Simulation summary

With LDA, we obtain for Cd2Br3I (space group P-6m2) a lattice parameter a of 4.669 Å, a unit cell dimension c of 10.82 Å, a crystal density of 4.806 g cm⁻³ and an average nearest-neighbor distance of 2.676 Å.